Calculated properties

Crystal	Space group	Case	Theory	Remark	Result
Pd2Zn3	R-3m	-	MS1	doubtful	density of electronic states g(E) within roughly 0.4 eV on either side of the Fermi level 0.210 states/eV per atom
(11-20)-oriented hexagonal CeAgGe surface	P6₃mc, hexagonal	6.7 Å thick film	GGA-PBEsol	-	maximum local spin moment 0.821 μB
TaNbAu2	Cmm2	(010) surface, 6.3 Å film	PET-OMat-S (machine-learned potential)	-	surface energy per unit area 1.65 J/m2
trigonal Mg₂Cd₄SeTe₅	P3m1, trigonal	iodine on the tellurium site (site 1 of 5), substituted fraction x = 1/15	TPSSh	doubtful	total magnetization of the cell 0.000 μB; maximum local spin moment 0.000 μB